DFT results

r²SCAN predicts that Mn3O4 [I41/amd] has a ν_iso of 0.348, an elastic constant C11 of 270 GPa, an elastic constant C12 of 90.4 GPa, an elastic constant C13 of 106 GPa, an elastic constant C33 of 165 GPa and an elastic constant C44 of 50.6 GPa.